compound & case & method & force pulling the Ru back (at 13.97 fs) [eV/Å] & force pulling the Ru back (at 25.96 fs) [eV/Å] & force pulling the Ru back (at 41.66 fs) [eV/Å] & force pulling the Ru back (at 59.2 fs) [eV/Å] & force pulling the Ru back (at 77.2 fs) [eV/Å] & force pulling the Ru back (at 101.2 fs) [eV/Å] \\
\hline
surface obtained by adding 1.3 O atoms per nm² to bare Ru(0001) & recoil ejection of Ru from the surface, kick along the outward normal to the Ru atom, which has 9 Ru-Ru and 1 Ru-O bonds to the surface and lies 1.09 Å below the highest atom, 0.76 nm² cell at 0 K, one trajectory after a recoil of 9.393 eV & r2SCAN molecular dynamics & 3.74 & 2.29 & 2.58 & 2.64 & 2.16 & 1.80 \\